According to PBEsol at r²SCAN's lattice, a sulfur–beryllium defect pair (S_O–Be_Ga) in monoclinic gallium(III) oxide (charge +1, at a 4-fold site of Ga and a 3-fold site of O, C1 symmetry, local vibrational mode: the only one) (remark: its lab check passed, but had no case like this; may lie within the host's longitudinal optical band) has a harmonic frequency ω of 841 cm⁻¹. According to rev-vdW-DF2, the band of the Si-O stretch of OH bonded to Si (mixed with the motion of the slab's own bonds; the lower in wavenumber of 2 such; 3 modes per cell) at the reacting site after the step O-SiMe3* + MoO2Cl2 → O-MoO2Cl* + SiMe3Cl (earlier: SiMe3(NMe2) binds at O-H and loses NMe2 as HNMe2) on OH-terminated α-cristobalite SiO2(101) with 4.9 single Si-OH groups per nm² (cell area 1.6 nm²) (remark: such values missed their lab check in r2SCAN+rVV10; the product may have lower forms) has an ω_harm (intensity-weighted mean) of 899 cm⁻¹. At the r²SCAN+rVV10 level, a gain peak (mostly the scissor of CH2 bonded to C and Zn) in the infrared difference spectrum (after less before, reacting groups only, field normal to the surface, 20 cm-1 line width) of the step O-SiMe3* + ZnEt2 → O-ZnEt* + SiMe3Et (earlier: SiMe3(NMe2) binds at O-H and loses NMe2 as HNMe2) on hydroxylated α-Al2O3(0001), with 15.3 bridging OH per nm² (1.4 nm² cell) (remark: such values missed their lab check in r2SCAN+rVV10; the product may have lower forms) shows a harmonic frequency ω of 1447 cm⁻¹. At the r²SCAN+rVV10 level, the band of the Al-N stretch of N bonded to Al and two C (one mode per cell) at the reacting site after the step Hf(NMe2)4 → Hf(NMe2)3* + NMe2* on adsorbate-free AlN(10-10) (cell area 0.9 nm²) (remark: the product may have lower forms; less sure, as it couples to atoms that were held) shows a harmonic frequency ω of 604 cm⁻¹. At the rev-vdW-DF2 level, the band of the bend of OH bonded to Ga and W (the highest in wavenumber of 3 such; 2 modes per cell) at the reacting site after the step O-WF5* + H2O → O-WF4(OH)* + HF (earlier: WF6 binds at O-H and loses F as HF) on amorphous InGaZnO4 with 6.9 OH per nm² (1.2 nm² cell) (remark: such values missed their lab check in r2SCAN+rVV10; one small patch, and a learned potential made the glass; the product may have lower forms) shows an ω_harm (intensity-weighted mean) of 913 cm⁻¹. At the r²SCAN+rVV10 level, the band of the rock of SH2 bonded to Zn (mixed with the wag of SH2 bonded to Zn; the lower in wavenumber of 2 such; one mode per cell) at the reacting site after the step S-H* + HfCl4 → S-HfCl3* + HCl on zinc-blende ZnS(110), with one H2S for each top Zn, a third of them split into SH and H (1.2 nm² cell) (remark: the product may have lower forms) shows a harmonic frequency ω of 581 cm⁻¹ and a harmonic wavenumber after deuteration (H → D) of 416 cm⁻¹. According to RPBE at r²SCAN's lattice, a nitrogen–aluminum defect pair (N_Se–Al_Zn) in zinc blende ZnSe (charge 0, C3v symmetry, local vibrational mode: the highest of 4, shared by the defect's Al and N) has a vibrational wavenumber in the harmonic approximation using a cell with 64 sites and a single k point of 677 cm⁻¹. At the r²SCAN+rVV10 level, the band of the antisymmetric B-H stretch of BH2 bonded to B and N (2 modes per cell) at the reacting site after the step N-H* + B2H6 → N-B2H5* + H2 on β-phase Si3N4 (0001) surface with areal densities of 6.0 NH2/nm² and 6.0 NH/nm² (cell area 1.5 nm²) (remark: such values missed their lab check in r2SCAN+rVV10; the product may have lower forms) shows an ω_harm (intensity-weighted mean) of 2591 cm⁻¹, a fundamental frequency in the Morse oscillator model of 2491 cm⁻¹ and a harmonic wavenumber after deuteration (H → D) of 1938 cm⁻¹. According to rev-vdW-DF2, the band of the symmetric N-H stretch of weakly hydrogen-bonded NH2 bonded to Ga (4 modes per cell) at the reacting site before the step N-H* + HfCl4 → N-HfCl3* + HCl on GaN(10-10) slab with a single H adsorbed on every top-layer N and a single NH2 on every top-layer Ga (cell area 1.0 nm²) has an ω_harm (intensity-weighted mean) of 3282 cm⁻¹. At the GGA-PBEsol level, the band of the antisymmetric Si-Cl stretch of Cl bonded to Si (one mode per cell) at the reacting site after the step SiH2Cl2(g) → SiHCl2* + H* (at an adatom and the nearest rest atom (bare Si and bare Si)) on bare Si(111)-2×2 with adatoms (cell area 1.5 nm²) (remark: the product may have lower forms) shows a harmonic frequency ω of 554 cm⁻¹. According to rev-vdW-DF2, the band of the O-H stretch of hydrogen-bonded OH bonded to two Hf (the lower in wavenumber of 2 such; one mode per cell) at the reacting site after the step O-H* + SiCl4 → O-SiCl3* + HCl on hydroxyl-terminated monoclinic HfO2(-111) with 2.3 terminal and 2.3 bridged OH per nm² (cell area 1.3 nm²) (remark: such values missed their lab check in r2SCAN+rVV10; the product may have lower forms) has a harmonic frequency ω of 3064 cm⁻¹. According to r²SCAN+rVV10, a gain peak (mostly the symmetric Si-H stretch of SiH2 bonded to two Si) in the infrared difference spectrum (after less before, reacting groups only, field normal to the surface, 20 cm-1 line width) of the step Si2H6(g) → Si2H5* + H* (at the two atoms of one dimer (bare Si and bare Si)) on clean Si0.5Ge0.5(001)-2×1 (2.5 nm² cell) (remark: the product may have lower forms) has a harmonic frequency ω of 2178 cm⁻¹. At the rev-vdW-DF2 level, the band of the symmetric Mo-Si stretch of SiH bonded to three Mo (one mode per cell) at the reacting site after the step SiH4 → SiH3* + H* on clean Mo(110) surface (cell area 1.1 nm²) (remark: such values missed their lab check in r2SCAN+rVV10; the product may have lower forms) shows a harmonic frequency ω of 359 cm⁻¹. According to r²SCAN, a phosphorus–cadmium defect pair (P_In–Cd_In) in zinc blende indium phosphide in F-43m (charge -1, C1 symmetry, local vibrational mode: the 10th highest of 10, in a phonon gap) (remark: its lab check passed, but had no case like this) has a harmonic frequency ω of 187 cm⁻¹. According to GGA-PBEsol, a phosphorus–aluminum defect pair (P_Ge–Al_Ge) in diamond-cubic germanium (at the measured lattice, charge 0, C3v symmetry, local vibrational mode: the 3rd highest of 3, 2-fold degenerate) has a vibrational wavenumber in the harmonic approximation using a cell with 64 sites and a single k point of 329 cm⁻¹.